Simulation summary

Compound; Space group; Functional; Result
AuAlH4; Cmmm; rev-vdW-DF2; "crystal density 5.673 g cm⁻³; mean nearest-neighbour (NN) spacing 1.631 Å; unit-cell edge length a 5.419 Å; unit cell dimension b 7.378 Å; c-axis length 3.338 Å; avg. NN distance at the Al site (2 neighbors) 1.599 Å"
Li1 O2 Sb1; C2/c; PBEsol; "crystal density 4.414 g cm⁻³; mean nearest-neighbour (NN) spacing 1.983 Å; unit-cell edge length a 6.996 Å; unit cell dimension b 8.611 Å; c-axis length 5.279 Å; ∠(a, c) of the conventional cell 130.5 degrees"
Pd1 Pt1 Si2; Pmn21; PBEsol; "crystal density 10.09 g cm⁻³; mean nearest-neighbour (NN) spacing 2.423 Å; unit-cell edge length a 3.559 Å; unit cell dimension b 5.545 Å; c-axis length 5.967 Å; avg. NN distance at the Pd site (10 neighbors) 2.656 Å"
Hg2PbS2Se; I-4m2; PBEsol; "crystal density 7.030 g cm⁻³; mean nearest-neighbour (NN) spacing 2.626 Å; unit-cell edge length a 4.357 Å; c-axis length 18.70 Å; avg. NN distance at the Pb site (4 neighbors) 2.819 Å"
Al1 Au1 N2; R3m; PBE; "crystal density 8.261 g cm⁻³; mean nearest-neighbour (NN) spacing 1.965 Å; unit-cell edge length a 3.206 Å; c-axis length 17.07 Å; avg. NN distance at the Au site (4 neighbors) 2.159 Å"
ordered GeS0.5Se0.5; Amm2; r2SCAN+rVV10; "crystal density 4.982 g cm⁻³; mean nearest-neighbour (NN) spacing 2.421 Å; unit-cell edge length a 3.933 Å; unit cell dimension b 3.934 Å; c-axis length 11.04 Å; avg. NN distance at the Ge site (5 neighbors) 2.710 Å"
Ag1 Sn1 Y1; P-62m; r²SCAN; "crystal density 7.404 g cm⁻³; mean nearest-neighbour (NN) spacing 2.948 Å; unit-cell edge length a 7.398 Å; c-axis length 4.479 Å; avg. NN distance at the Y site (15 neighbors) 3.450 Å"
Li2 Rb1 Sb1; Fm-3m; r²SCAN; "crystal density 3.605 g cm⁻³; mean nearest-neighbour (NN) spacing 3.210 Å; unit-cell edge length a 7.413 Å; avg. NN distance at the Rb site (8 neighbors) 3.210 Å"